Simulation summary

Calculations on a freestanding Hf$_{0.5}$Zr$_{0.5}$O$_2$ membrane with (111) faces and 5 cation layers, derived from the polar oIII polymorph (Pca2_1) (polar axis c, Hf and Zr in alternate planes, with 4 × (O added as a peroxide) on each face per 45 Å² cell) with r2SCAN+rVV10 (remark: not checked against measurements) yield an effective coordination number in cation layer 3 (counted from the polarization's positive face) of 6.5 and an effective coordination number in cation layer 4 (counted from the polarization's positive face) of 6.3.